According to HSE, a P substitutional on O in monoclinic HfO₂ (O sublattice position coordinated by 3 Hf atoms, mean separation 2.08 Å, total spin magnetization 1 μB (charge state +2), 0 μB (charge state +1), metastable state of the +1 defect) (remark: it has rearranged away from the named sites; one charge is never the lowest (negative U)) has a generalized coordinate change ΔQ, charge states +2/+1 of 2.35 amu^½ Å and a largest atom displacement on changing charge state, +2/+1 of 0.19 angstrom.